Simulation summary

Task: estimate the GGA-PBEsol result for GaAlNP (space group P3m1) (at 3 GPa).
Answer: lowest zone-center optical phonon frequency (negative if imaginary) 62.34 cm^-1

Q: What does r2SCAN meta-GGA give for orthorhombic NiPtSi<sub>2</sub> (space group Pmc2<sub>1</sub>) (uniaxially strained by +3.6% along [010], zero transverse strain) (remark: doubtful)?
A: The elastic strain energy is 14.10 meV atom⁻¹.